Simulation summary

| Crystal | Space group | Functional | Remark | Formation energy from the elements [eV atom⁻¹] |
|---|---|---|---|---|
| KNa2Au3SbAs | R3m | MS2 | doubtful: it includes the strain energy of another functional's geometry | -0.4 |
| Pb$_{2}$SeS$_{3}$ | No. 6 | HSE06 | - | -0.3 |
| Ta$_{4}$Nb$_{7}$Mo | No. 139 | SevenNet-l3i5 (machine-learned potential) | - | 0.0 |
| Ga$_{6}$NP$_{4}$As | No. 156 | r2SCAN | - | -0.4 |
| GaB2NP2 | P3m1 | RPA@r²SCAN | - | -0.5 |
| La$_{2}$NiPtSi$_{2}$ | No. 7 | PBEsol | - | -0.9 |
| SrCaCdI$_{6}$ | No. 149 | r²SCAN+D4 | - | -1.7 |
| GePTe$_{3}$ | No. 148 | r²SCAN+D3(BJ) | doubtful: it relaxed to a cell whose proportions differ from the given one's by over 8% | 0.1 |